Simulation summary

MgYRh [P-62m], (10-10) surface, 12.5 Å film by DFT (PBEsol) -> N(E) within ~0.2 eV of EF 0.452 states/eV per atom
PtNbHfS6 [P3m1], neutral Pt-on-Nb antisite defect (PtNb), 36-atom simulation cell by r2SCAN+D3(BJ) -> mean outward relaxation of the nearest neighbours around the defect -0.051 Å, maximum host-atom displacement 0.273 Å
Y2Ni6B, (111) film, about 9 Å thick (on the ordered crystal's own axes), with La for the outermost Y by HSE12 -> theoretical bandgap 0.00 eV
Mn2Fe2Pd3Ni [F222] by r2SCAN meta-GGA -> N(E) within ~0.4 eV of EF 0.655 states/eV per atom, near-EF spin polarization -61.19 %, largest local spin magnetic moment μ_spin 4.047 μB